Computed values

rev-vdW-DF2 run on CH3C(C)(CH3)NH2 adsorbed on Ru(0001) finished: sum of net atomic Bader charges over the adsorbate = -0.34 e, adsorption-induced work function shift Δφ for a surface area of 1.02 nm² per adsorbate = -1.14 eV, highest harmonic vibrational frequency of the adsorbate = 3422 cm^-1
r2SCAN+rVV10 run on Sb(NMe2)3 adsorbed on α-cristobalite SiO2(101) with 4.9 single silanols per nm², molecular adsorbate, areal density 0.61 nm⁻² (remark: at best metastable, as a reacted form is lower in r2SCAN+rVV10) finished: adsorbate charge state from Bader charge analysis (net charge, electron gain negative) = 0.17 e, vacuum level shift upon adsorption = -0.84 eV
rev-vdW-DF2 run on NH3 adsorbate on Rh(111) precovered with acetylacetonate (acac) at an areal density of 1.9 nm⁻², 1.57 nm² cell, acac: acetylacetonate finished: sum of net atomic Bader charges over the adsorbate = 0.20 e, ΔΦ (after minus before adsorption) = -0.27 eV, highest harmonic vibrational frequency of the adsorbate = 3445 cm^-1
r2SCAN+rVV10 run on Hf(OEt)4 adsorbed on Mo(110), with half a layer of O in threefold hollows (2×1), molecular adsorbate, areal density 0.55 nm⁻² finished: adsorbate charge state from Bader charge analysis (net charge, electron gain negative) = 0.14 e, change in surface work function due to the adsorbate = -0.78 eV